Calculated properties

ordered CuIn0.5Al0.5S2 in I-4, no. 82
functional: an optimally tuned hybrid (PBE-based)
tuned share of exact exchange at short range: 25.0 %
spread of the Wannier function that it's tuned on: 3.82 Å²

Cs1 P1 Sr1 in P4/nmm, no. 129
functional: an optimally tuned hybrid (PBE-based)
tuned share of exact exchange at short range: 24.7 %
spread of the Wannier function that it's tuned on: 4.36 Å²

In2 O6 Sn1 Zn1 in R3, no. 146
functional: an optimally tuned hybrid (PBE-based)
tuned share of exact exchange at short range: 23.3 %
spread of the Wannier function that it's tuned on: 1.12 Å²

Si2BAs in I-42d
functional: an optimally tuned hybrid (PBE-based)
tuned share of exact exchange at short range: 19.5 %
spread of the Wannier function that it's tuned on: 1.78 Å²

ordered InTe0.5S0.5 in P3m1, no. 156
functional: an optimally tuned hybrid (PBE-based)
tuned share of exact exchange at short range: 37.7 %
spread of the Wannier function that it's tuned on: 4.93 Å²

Cu2ZnGeSe2S2 in Pmn21
functional: an optimally tuned hybrid (PBE-based)
tuned share of exact exchange at short range: 26.5 %
spread of the Wannier function that it's tuned on: 0.73 Å²

magnesium tantalate (MgTa2O6) in P4_2/mnm, no. 136
functional: an optimally tuned hybrid (PBE-based)
tuned share of exact exchange at short range: 25.8 %
spread of the Wannier function that it's tuned on: 1.07 Å²

Cu1 In1 Mg2 Te4 in I-42m, no. 121
functional: an optimally tuned hybrid (PBE-based)
tuned share of exact exchange at short range: 34.4 %
spread of the Wannier function that it's tuned on: 7.70 Å²

Bi2Mg4O9 in P-3c1
functional: an optimally tuned hybrid (PBE-based)
tuned share of exact exchange at short range: 24.6 %
spread of the Wannier function that it's tuned on: 0.95 Å²

Ca2 P2 Sr1 in P-3m1, no. 164
functional: an optimally tuned hybrid (PBE-based)
tuned share of exact exchange at short range: 27.7 %
spread of the Wannier function that it's tuned on: 3.17 Å²

ordered Mg0.75Cd0.25Se in P-43m, no. 215
functional: an optimally tuned hybrid (PBE-based)
tuned share of exact exchange at short range: 39.4 %
spread of the Wannier function that it's tuned on: 2.63 Å²

La1 S6 Y3 in P2_1/m, no. 11
functional: an optimally tuned hybrid (PBE-based)
tuned share of exact exchange at short range: 28.7 %
spread of the Wannier function that it's tuned on: 2.52 Å²